Computed values

Calculations on BY (R3̄m) with r²SCAN+D4 yield an E_form of -0.43 eV per atom.
With r²SCANh, we obtain for As₈O₃₂Sr₃VZr₄ (C2) an E_form of -2.31 eV per atom.
Calculations on CaIn₅Pd (P4/mmm) with DFT (PBEsol) yield an E_form of -0.41 eV per atom.
With r2SCAN meta-GGA, we obtain for AlC₂Hf₂Ta (P6₃/mmc) an E_form of -0.81 eV per atom.
Calculations on Ag₃PS₄ (Pmn2₁) with r²SCAN+rVV10 yield an E_form of -0.25 eV per atom.
With r2SCAN meta-GGA, we obtain for In₁₅O₄₀Pb₈Sc (Cm) an E_form of -1.55 eV per atom.
Calculations on half-Heusler YAuSn (F-43m) with r2SCAN meta-GGA yield an E_form of -0.96 eV per atom.
With HSE06+D3, we obtain for BCdLiO₃ (P1̄) an E_form of -2.07 eV per atom.
With HSE06 hybrid DFT, we obtain for MgS₃Zn₂ (Imm2) an E_form of -1.16 eV per atom.
Calculations on InSb₂Te (P4/mmm) with r²SCAN+rVV10 yield an E_form of -0.14 eV per atom.
With r2SCAN meta-GGA, we obtain for N₂ScTa (R3̄m) (NSP calculation) an E_form of -1.72 eV per atom.
Calculations on Ba2NdTaO6 (Fm-3m) with r2SCAN meta-GGA yield an E_form of -3.36 eV per atom.
With r²SCAN+rVV10, we obtain for B₃Nb (C2/c) an E_form of -0.53 eV per atom.
With r²SCAN+rVV10, we obtain for CdCu₂GeS₃Te (Cm) an E_form of -0.41 eV per atom.
With r2SCAN meta-GGA, we obtain for Mn3Al (I4/mmm) an E_form of -0.19 eV per atom.
With r2SCAN meta-GGA, we obtain for Au₁₀CaZn₂ (Fmmm) an E_form of -0.27 eV per atom.